* orthorhombic arsenic (Cmce), freestanding sheet, 2 monolayers: PBE+D3(BJ) ionization potential 4.2 eV
* tetragonal Ca4SiGe (P4/mmm), (101) surface plane, film 4.1 angstroms in thickness: PBE0@PBE ionization potential 3.3 eV